Calculated properties

Formula  Symmetry  Functional  Remark  Result
orthorhombic Ti4Ir3Cu  Fmmm, No. 69  r2SCAN  metallic, and in good metals electrons carry most of the heat  B/G 3.31; longitudinal wave velocity 5.08 km s⁻¹; v_t 2.36 km s⁻¹; Debye sound velocity v_D 2.66 km s⁻¹; T_D 323 K; minimum lattice contribution to the thermal conductivity 0.91 W/mK
tetragonal Ag2ZrSn  P4/mmm, No. 123  r2SCAN  -  bare plasma frequency ω_pl 3.98 eV; Fermi-surface rms average of v_F 5.65 ×10⁵ m/s; figure of merit ρ_0λ 18.7 ×10⁻¹⁶ Ω m²; ħω_p,min 2.78 eV; maximum plasma frequency 4.46 eV; ρλ product along the best axis 15.1 ×10⁻¹⁶ Ω m²